Simulation summary

1. HfFeSi [Pnma], (101) surface: r2SCAN r²SCAN adsorption energy of F -2.731 eV
2. Ga2SnTe [I-42d, No. 122]: HSE06 theoretical smallest valence-to-conduction band separation at the same k-point 0.68 eV, theoretical band gap in the presence of spin-orbit coupling 0.49 eV